{"formula": "HfZrGe2O8", "sg": "I-4", "case": "+2% biaxial strain in the (100) plane", "xc": "PBE", "cell length c [Å]": 10.86, "crystal density [g/cm^3]": 6.848, "mean NN distance [Å]": 1.867, "smallest first-neighbour distance of germanium [Å]": 1.809, "longest center-to-vertex distance in the Ge coordination polyhedron [Å]": 1.817, "perpendicular strain ε_⊥ along the (100) normal [%]": -1.520}